DFT results

compound & method & remark & maximum energy along the proposed reaction path, relative to the separately adsorbed reactants [eV] \\
\hline
the reaction CuI* + BH2* → Cu* + BH2I* on Cu(111) & optB88-vdW//rev-vdW-DF2 & the same calculation in rev-vdW-DF2 missed its lab check; no saddle was found on the path; a reactant or product has no intact minimum & 0.24 \\
MoO$_2$Cl$_2$_ads + BH$_2$_ads → MoO$_2$Cl_ads + BH$_2$Cl_ads over Mo(110) & rev-vdW-DF2 & this method missed its lab check; no saddle was found on the path & 1.08 \\
the reaction Al(CH3CH(CH2)CH3)2* + TiI4* → Al(CH3CH(CH2)CH3)2I* + TiI3* on Al-terminated γ-TiAl(110) & RPBE//rev-vdW-DF2 & may include the slab's own magnetism; an adsorbed state has a lower form, perhaps behind a barrier; the program warned about an electronic state; close to its periodic image, so may depend on the cell's size; a lower minimum lies just before the saddle; no saddle was found on the path; the top lies below the separated reactants or products & -0.71 \\
reaction TiI* + H* → Ti* + HI* on N/Ti-terminated TiN(100) & optB88-vdW//rev-vdW-DF2 & the same calculation in rev-vdW-DF2 missed its lab check; no saddle, and the path may rise further; the top lies below the separated reactants or products & 2.00 \\
the reaction Ru(EtCp)2* + O* → Ru(cyclo[C(CHCH3)CHCHCHCH])(EtCp)* + OH* on Ru(0001) & optB88-vdW//rev-vdW-DF2 & the same calculation in rev-vdW-DF2 missed its lab check; no saddle, and the path may rise further & 1.49 \\
the reaction MoNCl2* + H* → MoNCl* + HCl* on Mo/N-terminated β-Mo2N(001) & r²SCAN+rVV10//rev-vdW-DF2 & the same calculation in rev-vdW-DF2 missed its lab check; probably too high; no saddle, and the path may rise further & 2.54 \\
*MoI$_4$ + *SiH$_3$ → *MoI$_3$ + *SiH$_3$I on Si-terminated tetragonal-phase MoSi$_2$(112) & r²SCAN+rVV10//rev-vdW-DF2 & the same calculation in rev-vdW-DF2 missed its lab check; a lower path, on which other bonds change too, may exist; no saddle, as the path falls straight to the products; further bonds break past the saddle & 0.42 \\
surface reaction Al(CH$_3$CH(CH$_2$)CH$_3$)3(ads) + RhF$_6$(ads) → Al(CH$_3$CH(CH$_2$)CH$_3$)3F(ads) + RhF$_5$(ads) on Al/Rh-terminated RhAl(110) & r²SCAN+rVV10//rev-vdW-DF2 & the same calculation in rev-vdW-DF2 missed its lab check; no saddle, as the path falls straight to the products; further bonds break past the saddle; the top lies below the separated reactants or products & -2.37 \\
Langmuir–Hinshelwood reaction PtF$_6$* + SiH$_3$* → PtF$_5$* + SiH$_3$F* on the Si termination of PtSi(011) (axis convention b < a < c) & rev-vdW-DF2 & this method missed its lab check; no saddle, as the path falls straight to the products; further bonds break past the saddle & 0.41 \\
reaction TaI* + H* → Ta* + HI* on N-terminated ε-TaN(10-11) & RPBE//rev-vdW-DF2 & no saddle, and the path may rise further & 3.56 \\
HCl* + O* → OH* + Cl* on an Co/Si-terminated CoSi(100) slab & RPBE//rev-vdW-DF2 & no saddle, as the path falls straight to the products & 0.07 \\
reaction HI* + O* → OH* + I* on Co(0001) & rev-vdW-DF2 & this method missed its lab check; no saddle, as the path falls straight to the products & 0.03 \\